Cd2MgS4Zn (space group I-4) / HSE06 / calculated widest gap in the density of states around E_F 2.923 eV / calculated energy separation between the highest filled and lowest empty states 2.923 eV